rev-vdW-DF2 gives an ordered monolayer of the thiol C11H22S (R-SH → RS* + H*, R = undec-10-enyl, H* on a surface anion) on HfO2(001) (monoclinic, clean surface) (grafting density 3.79 molecules/nm², 1 per simulation cell) (remark: this kind of calculation missed its lab check) a SAM thickness (uncoated surface's top atom to molecules' top atom, H atoms excluded) of 10.4 Å.